monoclinic zirconium oxide [P2₁/c, no. 14], substitutional Rh impurity at the Zr site (Rh_{Zr}), net magnetization 1 μB (q = 0), 0 μB (q = -1) by HSE06 (remark: such values missed their lab check) => emission width at 0 K (electron capture at charge 0) 0.55 eV
α-aluminium oxide, substitutional P impurity at the O site (P_{O}), net magnetization 0 μB (q = +5), 1 μB (q = +4) by DD-r2SCAN (remark: it has rearranged away from the named sites; an unsure charge correction; such values missed their lab check) => emission width at 0 K (electron capture at charge +5) 0.72 eV, emission width at 0 K (hole capture at charge +4) 0.76 eV
monoclinic hafnium dioxide [P2₁/c, no. 14], substitutional W impurity at the Hf site (W_{Hf}), net magnetization 2 μB (q = 0), 3 μB (q = -1) by DD-r2SCAN (remark: the host also self-traps holes; such values missed their lab check) => emission width at 0 K (hole capture at charge -1) 0.51 eV
InGaZnO₄ (IGZO) [P2/m, no. 10], substitutional Au impurity at the Ga site (Au_{Ga}), cation-ordered structure, total magnetic moment 1 μB for q = +1 and 0 μB for q = 0 by DD-r2SCAN (remark: such values missed their lab check) => emission width at 0 K (electron capture at charge +1) 0.45 eV
alpha-germanium, substitutional Rh impurity (Rh_{Ge}), net magnetization 1 μB (q = 0), 0 μB (q = -1) by HSE06 (remark: such values missed their lab check) => emission width at 0 K (electron capture at charge 0) 0.10 eV, emission width at 0 K (hole capture at charge -1) 0.09 eV
wurtzite GaN [P63mc], Co on Ga's site, net spin 5 μB at charge +1 and 4 μB at charge 0 by HSE06 (remark: such values missed their lab check) => emission width at 0 K (electron capture at charge +1) 0.40 eV
α-quartz silicon dioxide, pair made of a vacant O site and a substitutional As impurity at the Si site (Va_{O}–As_{Si}), net magnetization 1 μB (q = 0), 0 μB (q = -1) by HISS (remark: such values missed their lab check) => emission width at 0 K (electron capture at charge 0) 0.61 eV, emission width at 0 K (hole capture at charge -1) 0.61 eV
zinc-blende GeSi [F4̄3m, no. 216], H interstitial (Hᵢ), ordered-alloy cell, N↑ − N↓ equivalent to 1 μB with defect charge 0 and 0 μB with defect charge -1 by DD-r2SCAN (remark: one charge is never the lowest (negative U); such values missed their lab check) => emission width at 0 K (electron capture at charge 0) 0.11 eV
beta-Ga2O3 [C2/m], vacancy of O, on the O site with 3 Ga neighbours at a mean 1.91 Å, net spin 0 μB at charge +2 and 1 μB at charge +1, in a metastable form at charge +2 by HSE06 (remark: one charge is never the lowest (negative U); one vibration describes it poorly; the host also self-traps holes; such values missed their lab check) => emission width at 0 K (hole capture at charge +1) 0.48 eV
β-silicon nitride, Si-on-N antisite defect (Si_{N}), N site surrounded by 3 Si atoms averaging 1.73 Å away, m_tot(q = +1) = 0 μB, m_tot(q = 0) = 1 μB by r2SCAN (remark: one charge is never the lowest (negative U); such values missed their lab check) => emission width at 0 K (electron capture at charge +1) 0.49 eV, emission width at 0 K (hole capture at charge 0) 0.43 eV
diamond cubic Si [Fd-3m], interstitial Ca, net spin 0 μB at charge +2 and 1 μB at charge +1 by DD-r2SCAN (remark: such values missed their lab check) => emission width at 0 K (electron capture at charge +2) 0.06 eV, emission width at 0 K (hole capture at charge +1) 0.07 eV
wurtzite aluminum nitride, substitutional Ca impurity at the Al site (Ca_{Al}), net magnetization 1 μB (q = 0), 0 μB (q = -1) by r2SCAN (remark: such values missed their lab check) => emission width at 0 K (electron capture at charge 0) 0.51 eV
4H-silicon carbide, Si interstitial (Siᵢ), spin-polarized, total moment 0 μB at charge state +4 and 1 μB at charge state +3, not the lowest-energy structure but a metastable one at charge state +4 by HSE06 (remark: one charge is never the lowest (negative U); an unsure charge correction; such values missed their lab check) => emission width at 0 K (electron capture at charge +4) 0.37 eV
zinc-blende indium(III) phosphide, substitutional Ir impurity at the In site (Ir_{In}), net magnetization 2 μB (q = 0), 3 μB (q = -1) by HSE06 (remark: the spin is unsure; such values missed their lab check) => emission width at 0 K (hole capture at charge -1) 0.13 eV
HfSiO₄ (hafnium orthosilicate) [I4₁/amd, no. 141], substitutional Al impurity at the Si site (Al_{Si}), net magnetization 1 μB (q = 0), 0 μB (q = -1) by HISS (remark: the same atoms are lower as another defect; such values missed their lab check) => emission width at 0 K (electron capture at charge 0) 0.61 eV